Computed values

When orthorhombic In₅Ga₂P₂As₅ (space group No. 44) is calculated with WC, the theoretical E_LUMO − E_HOMO is 0.000 eV.